a-InGaZnO₄ (cooling rate 270 K/ps), O atom (neighbours Zn at 1.91 Å (which has 4 O), Zn at 1.92 Å (4 O), Zn at 1.97 Å (4 O), Zn at 2.08 Å (4 O)), defect-free, quenched sample 2, 1 eV broadening, energy scale calibrated to ZnO's measured peak | r2SCAN with a full core hole (remark: not checked against measurements; a learned potential made the glass) | O K-edge absorption cross section at the 1st of 3 peaks: 1.41 Mb | σ_abs at O K-edge peak 2 of 3: 0.74 Mb | peak absorption cross section σ_peak at the oxygen K edge (3rd peak out of 3): 0.53 Mb